According to r2SCAN, Ce4Ni3Ga16 (P4/mmm) has an atomic volume of 18.1 Å3/atom.